indium titanium oxide (In2Ti2O7) (C2/m) by PBEsol+DMFT → highest long-lived on-site d-electron moment in the paramagnetic (PM) phase 0.000 Bohr magnetons, largest unscreened (instantaneous) d-shell local moment 1.195 Bohr magnetons
Mn6S3SeTe2 (Cm) by PBEsol+DMFT → highest long-lived on-site d-electron moment in the paramagnetic (PM) phase 4.513 Bohr magnetons, largest unscreened (instantaneous) d-shell local moment 4.557 Bohr magnetons
BaCaMn4As4 (Pm), +2% biaxial strain in the (001) plane, other dimensions held by PBEsol+DMFT → highest long-lived on-site d-electron moment in the paramagnetic (PM) phase 3.421 Bohr magnetons, largest unscreened (instantaneous) d-shell local moment 3.605 Bohr magnetons
hafnium zirconium molybdenum sulfide (HfZrMoS6) (P312) by PBEsol+DMFT → highest long-lived on-site d-electron moment in the paramagnetic (PM) phase 1.216 Bohr magnetons, largest unscreened (instantaneous) d-shell local moment 2.078 Bohr magnetons